According to LAK on r2SCAN geometries, Ge (Fd-3m) with Te on 3.12% of the Ge sites (1.4×10²¹ cm⁻³) (periodic array of neutral dopants, at the undoped r2SCAN lattice, no spin-orbit coupling, conduction band edge taken at L) (remark: the same calculation in HSE06 missed its lab check) has an absorption-edge blueshift of the pristine host in the rigid-band approximation (RBA) at equivalent electron doping of 0.635 eV, a rigid-band electron optical effective mass of the undoped host at equal carrier density of 0.259 mₑ and an unscreened plasma energy Ep for an equal density of conduction electrons in the frozen band structure of the undoped crystal of 3.81 eV.
According to HSE06 (relaxed in HSE06), V_OH defect (one H inside an O vacancy) in a-In-Ga-Zn-O with In:Ga:Zn = 5:1:6 (remark: a learned potential made the glass; not checked against measurements) has a standard deviation over vacancy sites of the energy change per H on trapping H from H2 gas, charge 0 for the empty and +1 for the filled vacancy, Fermi level at the conduction band minimum (CBM) of 0.33 eV and a standard deviation over vacancy sites of the energy change per H on trapping H from H2 gas, charge +2 for the empty and +1 for the filled vacancy, Fermi level at the conduction band minimum (CBM) of 0.47 eV.
According to optB88-vdW//r2SCAN+rVV10, the reaction [C2H5O]* + Ru(PhEt)(Et-chd) → [C2H5O]Ru(PhEt)* + Et-chd (Ru(PhEt)(Et-chd) = (1-ethyl-1,4-cyclohexadiene)(ethylbenzene)ruthenium) at a full inhibitor layer of ethanol (bound by EtOH → C2H5O* + ½ H2; 6.7 per nm²), less one molecule per cell, on bare TiN(100) slab (lateral cell area: 1.78 nm²) (remark: not checked against measurements; from a constrained structure, not a true saddle; its electronic state is in doubt) has an activation barrier relative to the adsorbed state of 4.12 eV.
At the DFT (r2SCAN) level, V_O-mediated C_O diffusion in MgO (Fm-3m) (path: the lowest for long-range travel, charge 0) (remark: a change of spin could lower the barrier; the supercell may bias an open shell's anisotropy; not checked against measurements) shows a lowest principal value of the elastic dipole difference, saddle point minus orientation-averaged ground state (positive = expansive) of 4.4 eV, an intermediate principal component of the activation elastic dipole, saddle point minus orientation-averaged ground state (positive if it expands the crystal) of 5.4 eV and a maximum eigenvalue of the elastic dipole difference P_saddle − ⟨Pgs⟩, with ⟨ ⟩ the average over orientations (positive = expansive) of 17.8 eV.
According to B3LYP-D4/C-PCM with no outer waters, the uncharged aqueous species [Ag(NH3)(OH)] (linear singlet complex) has a d(Ag–NH3) of 2.131 Å and an Ag–OH distance of 2.074 Å.
According to DFT (r2SCAN), the Si_Ni substitutional defect at the (110) twin boundary in MnP-type NiSi (minimum-energy site, area per antisite 0.68 nm²) has a minimum Si-Ni distance from the antisite atom of 2.41 Å, a nearest-neighbour Si-Si distance of the antisite atom of 2.43 Å, a Bader atomic charge, Si antisite atom of 0.04 e and a site volume of the Si antisite atom by Voronoi analysis of 12.5 Å^3.
At the PBEsol on r2SCAN geometries level, tin interstitial in methylated silica glass (SiCOH) with two methyls per three silicon atoms (lowest-energy site per supercell, averaged over supercells) (remark: not checked against measurements; the glass is a bond-switching model) shows an ε(+2/+1) − Ev of 1.87 eV and an ε(+1/0) − Ev of 2.51 eV.
According to transition-state theory on optB88-vdW//r2SCAN+rVV10, MoCl5 adsorbed on a full inhibitor layer of butanethiol (bound by BuSH + OH* → C4H9S* + H2O; 3.0 per nm²) on hydroxylated m-ZrO2(-111) surface (4.5 bridging OH/nm²) (surface cell area 1.33 nm², p = 10 Pa) (remark: not checked against measurements; with estimated vibrations) has a base-10 logarithm of the equilibrium fractional coverage of the intact adsorbate at 400 °C, without reactions of 0.0.
According to PBE0-D3(BJ)//ωB97X-D3(BJ), the gas-phase dissociative electron attachment e⁻ + ZnMePh → ZnPh + CH3⁻ (remark: not checked against measurements) has a reaction threshold energy from thermochemistry at 0 K of 3.12 eV.
At the HSE06-D3(BJ)//r2SCAN+rVV10 level, the reaction Mg(C5H5)2(g) + NH2* → NH(MgC5H5)* + C5H6(g) (exchange with a surface group; the two bonds swap partners) at a surface Al atom on otherwise hydrogen-covered AlN(0001) surface (0.75 ML H coverage, H on an adjacent Al, 1.00 nm² surface cell) (remark: not checked against measurements; the surface rearranged as it relaxed) shows a pre-reaction adsorption energy, negative when bound of -1.39 eV, an energy of the separated products relative to the separated reactants of -0.16 eV, a product-complex energy relative to the separated reactants (products adsorbed, not yet desorbed) of -0.85 eV and an energy cost of desorbing the gaseous product from the surface of 0.69 eV.
At the LAK + Boltzmann transport with a constant relaxation time level, PdSbSe (P213) (r2SCAN structure) (remark: the same calculation in r2SCAN missed its lab check on Hall coefficients for a constant mean free path; the mean Hall coefficient's sign depends on the scattering that is assumed) shows an initial slope dρ_H/dB of the ordinary Hall resistivity at 295 K (negative if electron-like) of -9.91 ×10⁻¹⁰ m³/C.
According to binary-encounter-Bethe (BEB) theory on Hartree-Fock orbitals with an ωB97M-V threshold, gaseous HfMe(NMe2)2 (name: bis(dimethylamido)(methyl)hafnium) (remark: not checked against measurements; Hartree-Fock's electronic state may differ from DFT's) has a total ionisation cross section σ_ion for 8 eV electrons of 0.678 Å², a total ionisation cross section σ_ion for 10 eV electrons of 1.37 Å², a total ionisation cross section σ_ion for 12 eV electrons of 2.54 Å², a total ionisation cross section σ_ion for 15 eV electrons of 4.72 Å², a total ionisation cross section σ_ion for 20 eV electrons of 9.64 Å² and a total ionisation cross section σ_ion for 30 eV electrons of 16.7 Å².